Calculated properties

According to DFT (LDA), SrMnSi2 (I4/mmm) (at 4 GPa) has a net magnetic moment of 0.47 μB/atom.

At the DFT (PBEsol) level, MoFeNi2 (Pmmm) (+2% biaxial strain in the (001) plane) shows a net magnetic moment of 0.00 μB/atom.